Calculated properties

## MgLa2Cu3Zn4 (P-4m2), neutral La-on-Mg antisite, 40-atom cell
r²SCAN+SOC results
density of states within about 0.4 eV of the Fermi level: 0.662 states/eV per atom